GGA-PBEsol predicts that Cd substituting for In in antiperovskite La3InO (space group Pm-3m) (1 in 8) has an energy of substitution of 0.72 eV.